With DFT-r2SCAN, we obtain for an O atom (bonded to 4 In; 3.76 Å from the defect) at interstitial H (charge +1; as a hydroxyl; nearest metals In at 2.7 Å, In at 2.7 Å, In at 2.9 Å, Zn at 3.1 Å and In at 3.1 Å) in amorphous In-Ga-Zn oxide (In:Ga:Zn = 10:1:1) (remark: not checked against measurements; a learned potential made the glass; without the cell's charged background, about 0.2 eV higher per unit of positive charge; with the core hole its sign may differ) an O 1s binding energy shift in the initial-state approximation, relative to the O mean in the pristine film of 0.47 eV and an initial-state O 1s core-level binding energy shift relative to the same atom in the defect-free structure of -0.05 eV.

With DFT-r2SCAN, we obtain for an O atom (bonded to 1 In and 2 Ga; 3.84 Å from the defect) at two interstitial H from a split H2 (charge 0; as one H on metal and a hydroxyl; the metals nearest to either H are Zn at 1.9 Å, In at 1.9 Å, Ga at 2.4 Å, In at 2.5 Å and Zn at 3.2 Å) in low-density amorphous structure of InGaZnO₄ at 4.75 grams per cubic centimetre (remark: not checked against measurements; a learned potential made the glass; with the core hole its sign may differ) an O 1s binding energy shift in the initial-state approximation, relative to the O mean in the pristine film of 0.51 eV and an initial-state O 1s core-level binding energy shift relative to the same atom in the defect-free structure of 0.18 eV.

With DFT-r2SCAN, we obtain for an O atom (bonded to 2 Ga and 1 Zn; 3.06 Å from the defect) at an O vacancy (charge +2; the missing O was bonded to 2 Ga and 1 Zn; nearest metals Ga at 2.0 Å, Ga at 2.1 Å, Zn at 2.5 Å, Ga at 3.3 Å and Ga at 3.4 Å) in amorphous Ga-Zn oxide (Ga:Zn = 1:1) (remark: not checked against measurements; a learned potential made the glass; without the cell's charged background, about 0.2 eV higher per unit of positive charge; with the core hole its sign may differ) an O 1s binding energy shift in the initial-state approximation, relative to the O mean in the pristine film of 0.48 eV and an initial-state O 1s core-level binding energy shift relative to the same atom in the defect-free structure of 0.39 eV.

Calculations on an O atom (bonded to 2 In and 1 Ga; 3.89 Å from the defect) at an O vacancy with one H 2.6 Å away (charge -1; as H on metal; the missing O was bonded to 3 In; the metals nearest to the vacant site are In at 1.7 Å, In at 1.8 Å, In at 2.3 Å, In at 3.1 Å and Ga at 3.4 Å) in amorphous In-Ga-Zn-O (In:Ga:Zn = 2:1:1) with DFT-r2SCAN (remark: not checked against measurements; a learned potential made the glass; it may ionize in a larger cell; metals trap two of the electrons, and in HSE06 such forms are almost never as stable as charge +1; without the cell's charged background, about 0.2 eV higher per unit of positive charge; with the core hole its sign may differ) yield an O 1s binding energy shift in the initial-state approximation, relative to the O mean in the pristine film of -0.58 eV and an initial-state O 1s core-level binding energy shift relative to the same atom in the defect-free structure of -0.06 eV.

Calculations on an O atom (bonded to 2 In and 2 Zn; 3.43 Å from the defect) at an O vacancy holding two H (charge 0; as two H on metals; the missing O was bonded to 2 In and 1 Zn; nearest metals Zn at 1.8 Å, In at 1.9 Å, In at 2.4 Å, In at 3.1 Å and Zn at 3.6 Å) in amorphous oxide of In and Zn in the atomic ratio 1:2 with DFT-r2SCAN (remark: not checked against measurements; a learned potential made the glass; with the core hole its sign may differ) yield an O 1s binding energy shift in the initial-state approximation, relative to the O mean in the pristine film of 0.49 eV and an initial-state O 1s core-level binding energy shift relative to the same atom in the defect-free structure of 0.40 eV.

With DFT-r2SCAN, we obtain for an O atom (bonded to 2 Ga and 1 Zn; 2.94 Å from the defect) at an O vacancy (charge +2; the missing O was bonded to 2 In, 1 Ga and 1 Zn; nearest metals In at 2.3 Å, In at 2.5 Å, Ga at 2.5 Å, Zn at 2.5 Å and In at 3.3 Å) in amorphous In-Ga-Zn-O (In:Ga:Zn = 1:2:1) (remark: not checked against measurements; a learned potential made the glass; without the cell's charged background, about 0.2 eV higher per unit of positive charge; with the core hole its sign may differ) an O 1s binding energy shift in the initial-state approximation, relative to the O mean in the pristine film of 0.46 eV and an initial-state O 1s core-level binding energy shift relative to the same atom in the defect-free structure of 0.53 eV.

Calculations on an O atom (bonded to 2 Ga and 1 Zn; 3.01 Å from the defect) at an O vacancy (charge 0; the missing O was bonded to 3 In; nearest metals In at 1.4 Å, In at 2.1 Å, In at 2.2 Å, Ga at 3.1 Å and Zn at 3.3 Å) in amorphous In-Ga-Zn-O (In:Ga:Zn = 2:3:1) with DFT-r2SCAN (remark: not checked against measurements; a learned potential made the glass; with the core hole its sign may differ) yield an O 1s binding energy shift in the initial-state approximation, relative to the O mean in the pristine film of -0.52 eV and an initial-state O 1s core-level binding energy shift relative to the same atom in the defect-free structure of -0.01 eV.

Calculations on an O atom (bonded to 4 Zn; 3.83 Å from the defect) at interstitial H (charge -1; as a hydroxyl; nearest metals Zn at 2.4 Å, Zn at 2.4 Å, Zn at 2.5 Å, Zn at 2.6 Å and Zn at 2.6 Å) in amorphous oxide of In and Zn in the atomic ratio 1:5 with DFT-r2SCAN (remark: not checked against measurements; a learned potential made the glass; it may ionize in a larger cell; metals trap two of the electrons, and in HSE06 such forms are almost never as stable as charge +1; includes a lasting rearrangement of the glass; without the cell's charged background, about 0.2 eV higher per unit of positive charge; with the core hole its sign may differ) yield an O 1s binding energy shift in the initial-state approximation, relative to the O mean in the pristine film of 0.12 eV and an initial-state O 1s core-level binding energy shift relative to the same atom in the defect-free structure of 0.09 eV.

Calculations on an O atom (bonded to 3 In; 2.76 Å from the defect) at interstitial H (charge -1; as H on metal; nearest metals In at 1.7 Å, In at 2.7 Å, In at 2.9 Å, In at 3.3 Å and In at 3.4 Å) in amorphous oxide of In and Ga in the atomic ratio 2:1 with DFT-r2SCAN (remark: not checked against measurements; a learned potential made the glass; usually not the lowest form at this charge; includes a lasting rearrangement of the glass; without the cell's charged background, about 0.2 eV higher per unit of positive charge; with the core hole its sign may differ) yield an O 1s binding energy shift in the initial-state approximation, relative to the O mean in the pristine film of -0.16 eV and an initial-state O 1s core-level binding energy shift relative to the same atom in the defect-free structure of 0.06 eV.

Calculations on an O atom (bonded to 4 In; 2.92 Å from the defect) at an O vacancy holding two H (charge +2; as one H on metal and a hydroxyl; the missing O was bonded to 2 In and 2 Zn; nearest metals Zn at 2.2 Å, In at 2.2 Å, Zn at 2.3 Å, In at 2.6 Å and In at 2.9 Å) in amorphous In-Zn oxide (In:Zn = 2:1) with DFT-r2SCAN (remark: not checked against measurements; a learned potential made the glass; includes a lasting rearrangement of the glass; without the cell's charged background, about 0.2 eV higher per unit of positive charge; with the core hole its sign may differ) yield an O 1s binding energy shift in the initial-state approximation, relative to the O mean in the pristine film of -0.07 eV and an initial-state O 1s core-level binding energy shift relative to the same atom in the defect-free structure of -0.04 eV.

With DFT-r2SCAN, we obtain for an O atom (neighbours Ga at 1.85 Å (which has 4 O), Ga at 1.89 Å (4 O), Ga at 2.05 Å (5 O); 2.8 Å from the defect) at an O vacancy (charge +2; the missing O was bonded to 1 In and 2 Ga; nearest metals In at 2.1 Å, Ga at 2.2 Å, Ga at 2.4 Å, Ga at 3.0 Å and Ga at 3.7 Å) in amorphous In-Ga oxide (In:Ga = 1:2) (remark: not checked against measurements; a learned potential made the glass; includes a lasting rearrangement of the glass; without the cell's charged background, about 0.2 eV higher per unit of positive charge; with the core hole its sign may differ) an O 1s binding energy shift in the initial-state approximation, relative to the O mean in the pristine film of 0.40 eV and an initial-state O 1s core-level binding energy shift relative to the same atom in the defect-free structure of 1.23 eV.

Calculations on an O atom (neighbours Zn at 1.90 Å (which has 4 O), Zn at 2.02 Å (4 O), In at 2.11 Å (6 O), In at 2.20 Å (6 O)) in amorphous In-Ga-Zn-O (In:Ga:Zn = 1:1:2) (defect-free, melt-quenched sample 7) with DFT-r2SCAN (remark: not checked against measurements; a learned potential made the glass) yield an O 1s binding energy shift in the initial-state approximation, relative to the O mean in the pristine film of -0.09 eV.

Calculations on an O atom (bonded to 3 Ga; 3.03 Å from the defect) at an O vacancy holding two H (charge +2; as one H on metal and a hydroxyl; the missing O was bonded to 3 Ga; nearest metals Ga at 1.8 Å, Ga at 1.8 Å, Ga at 2.3 Å, Ga at 2.9 Å and Ga at 3.3 Å) in Ga₂O₃ with an amorphous structure with DFT-r2SCAN (remark: not checked against measurements; a learned potential made the glass; without the cell's charged background, about 0.2 eV higher per unit of positive charge; with the core hole its sign may differ) yield an O 1s binding energy shift in the initial-state approximation, relative to the O mean in the pristine film of -0.31 eV and an initial-state O 1s core-level binding energy shift relative to the same atom in the defect-free structure of 0.18 eV.

Calculations on an O atom (bonded to 3 Ga; 3.05 Å from the defect) at an O vacancy holding one H (charge -1; as H on metal; the missing O was bonded to 1 In and 2 Ga; nearest metals Ga at 1.7 Å, In at 1.8 Å, Ga at 2.2 Å, Ga at 3.2 Å and Ga at 3.3 Å) in amorphous In-Ga oxide (In:Ga = 1:5) with DFT-r2SCAN (remark: not checked against measurements; a learned potential made the glass; metals trap two of the electrons, and in HSE06 such forms are almost never as stable as charge +1; without the cell's charged background, about 0.2 eV higher per unit of positive charge; with the core hole its sign may differ) yield an O 1s binding energy shift in the initial-state approximation, relative to the O mean in the pristine film of 0.72 eV and an initial-state O 1s core-level binding energy shift relative to the same atom in the defect-free structure of 0.02 eV.

With DFT-r2SCAN, we obtain for an O atom (bonded to 2 Ga and 1 Zn; 3.54 Å from the defect) at interstitial H (charge -1; as a hydroxyl; nearest metals Ga at 2.3 Å, Ga at 2.4 Å, Ga at 2.6 Å, Zn at 2.7 Å and Ga at 3.1 Å) in amorphous oxide of Ga and Zn in the atomic ratio 5:1 (remark: not checked against measurements; a learned potential made the glass; metals trap two of the electrons; without the cell's charged background, about 0.2 eV higher per unit of positive charge; with the core hole its sign may differ) an O 1s binding energy shift in the initial-state approximation, relative to the O mean in the pristine film of -0.35 eV and an initial-state O 1s core-level binding energy shift relative to the same atom in the defect-free structure of -0.12 eV.

Calculations on an O atom (bonded to 3 In and 1 Zn; 3.80 Å from the defect) at an O vacancy (charge +2; the missing O was bonded to 1 In and 4 Zn; nearest metals Zn at 2.0 Å, Zn at 2.1 Å, Zn at 2.3 Å, In at 2.4 Å and Zn at 3.0 Å) in amorphous oxide of In and Zn in the atomic ratio 1:3 with DFT-r2SCAN (remark: not checked against measurements; a learned potential made the glass; includes a lasting rearrangement of the glass; without the cell's charged background, about 0.2 eV higher per unit of positive charge; with the core hole its sign may differ) yield an O 1s binding energy shift in the initial-state approximation, relative to the O mean in the pristine film of 0.20 eV and an initial-state O 1s core-level binding energy shift relative to the same atom in the defect-free structure of 0.02 eV.

Calculations on an O atom (bonded to 1 In, 1 Ga and 1 Zn; 3.35 Å from the defect) at an O vacancy holding one H (charge +1; as H on metal; the missing O was bonded to 1 In and 2 Zn; nearest metals Zn at 1.8 Å, In at 2.0 Å, Zn at 2.6 Å, Zn at 3.4 Å and Zn at 3.4 Å) in amorphous In-Ga-Zn-O (In:Ga:Zn = 2:1:3) with DFT-r2SCAN (remark: not checked against measurements; a learned potential made the glass; without the cell's charged background, about 0.2 eV higher per unit of positive charge; with the core hole its sign may differ) yield an O 1s binding energy shift in the initial-state approximation, relative to the O mean in the pristine film of 0.11 eV and an initial-state O 1s core-level binding energy shift relative to the same atom in the defect-free structure of 0.05 eV.

With DFT-r2SCAN, we obtain for an O atom (bonded to 3 Ga; 2.84 Å from the defect) at an O vacancy holding one H (charge +1; as H on metal; the missing O was bonded to 1 Ga and 3 Zn; nearest metals Ga at 1.8 Å, Zn at 2.0 Å, Zn at 2.3 Å, Zn at 2.8 Å and Ga at 3.4 Å) in amorphous In-Ga-Zn-O (In:Ga:Zn = 1:3:6) (remark: not checked against measurements; a learned potential made the glass; without the cell's charged background, about 0.2 eV higher per unit of positive charge; with the core hole its sign may differ) an O 1s binding energy shift in the initial-state approximation, relative to the O mean in the pristine film of 0.43 eV and an initial-state O 1s core-level binding energy shift relative to the same atom in the defect-free structure of -0.09 eV.

Calculations on an O atom (bonded to 4 Zn; 3.58 Å from the defect) at interstitial H (charge -1; as a hydroxyl; nearest metals Zn at 2.4 Å, Zn at 2.5 Å, Zn at 2.5 Å, Zn at 2.8 Å and Zn at 3.1 Å) in amorphous oxide of Ga and Zn in the atomic ratio 1:5 with DFT-r2SCAN (remark: not checked against measurements; a learned potential made the glass; it may ionize in a larger cell; metals trap two of the electrons, and in HSE06 such forms are almost never as stable as charge +1; without the cell's charged background, about 0.2 eV higher per unit of positive charge; with the core hole its sign may differ) yield an O 1s binding energy shift in the initial-state approximation, relative to the O mean in the pristine film of -0.40 eV and an initial-state O 1s core-level binding energy shift relative to the same atom in the defect-free structure of 0.17 eV.

With DFT-r2SCAN, we obtain for an O atom (bonded to 3 In and 1 Zn; 3.71 Å from the defect) at an O vacancy (charge +2; the missing O was bonded to 2 In, 1 Ga and 1 Zn; nearest metals In at 2.3 Å, In at 2.3 Å, Ga at 2.3 Å, Zn at 2.4 Å and Ga at 3.6 Å) in amorphous In-Ga-Zn-O (In:Ga:Zn = 3:2:1) (remark: not checked against measurements; a learned potential made the glass; includes a lasting rearrangement of the glass; without the cell's charged background, about 0.2 eV higher per unit of positive charge; with the core hole its sign may differ) an O 1s binding energy shift in the initial-state approximation, relative to the O mean in the pristine film of 0.10 eV and an initial-state O 1s core-level binding energy shift relative to the same atom in the defect-free structure of 0.21 eV.

With DFT-r2SCAN, we obtain for an O atom (bonded to 3 In; 3.31 Å from the defect) at an O vacancy (charge 0; the missing O was bonded to 3 In; nearest metals In at 1.6 Å, In at 1.9 Å, In at 2.1 Å, In at 3.6 Å and In at 3.6 Å) in amorphous In-Zn oxide (In:Zn = 5:1) (remark: not checked against measurements; a learned potential made the glass; with the core hole its sign may differ) an O 1s binding energy shift in the initial-state approximation, relative to the O mean in the pristine film of -0.29 eV and an initial-state O 1s core-level binding energy shift relative to the same atom in the defect-free structure of -0.17 eV.

Calculations on an O atom (bonded to 3 In and 1 Ga; 3.70 Å from the defect) at an O vacancy holding one H (charge +1; as H on metal; the missing O was bonded to 2 In and 1 Ga; nearest metals In at 2.0 Å, Ga at 2.0 Å, In at 2.1 Å, Ga at 3.2 Å and Zn at 3.6 Å) in amorphous In-Ga-Zn-O (In:Ga:Zn = 2:1:2) with DFT-r2SCAN (remark: not checked against measurements; a learned potential made the glass; includes a lasting rearrangement of the glass; without the cell's charged background, about 0.2 eV higher per unit of positive charge; with the core hole its sign may differ) yield an O 1s binding energy shift in the initial-state approximation, relative to the O mean in the pristine film of 0.15 eV and an initial-state O 1s core-level binding energy shift relative to the same atom in the defect-free structure of 0.36 eV.

With DFT-r2SCAN, we obtain for an O atom (bonded to 2 In and 3 Zn; to 2 In and 2 Zn without the defect; 2.67 Å from the defect) at an O vacancy (charge 0; the missing O was bonded to 2 In and 2 Zn; nearest metals Zn at 1.7 Å, In at 1.8 Å, In at 2.1 Å, Zn at 2.3 Å and Zn at 3.0 Å) in amorphous oxide of In and Zn in the atomic ratio 1:1 (remark: not checked against measurements; a learned potential made the glass; with the core hole its sign may differ) an O 1s binding energy shift in the initial-state approximation, relative to the O mean in the pristine film of 0.21 eV and an initial-state O 1s core-level binding energy shift relative to the same atom in the defect-free structure of 0.30 eV.

With DFT-r2SCAN, we obtain for an O atom (of a hydroxyl; neighbours In at 2.21 Å (which has 6 O), In at 2.23 Å (6 O), In at 2.29 Å (6 O); H at 0.972 Å; 0.97 Å from the defect) at interstitial H (charge +1; as a hydroxyl; nearest metals In at 2.6 Å, In at 2.6 Å, In at 2.6 Å, Ga at 2.7 Å and In at 2.8 Å) in amorphous In-Ga-Zn-O (In:Ga:Zn = 3:1:1) (remark: not checked against measurements; a learned potential made the glass; includes a lasting rearrangement of the glass; without the cell's charged background, about 0.2 eV higher per unit of positive charge; with the core hole its sign may differ) an O 1s binding energy shift in the initial-state approximation, relative to the O mean in the pristine film of 0.98 eV and an initial-state O 1s core-level binding energy shift relative to the same atom in the defect-free structure of 1.32 eV.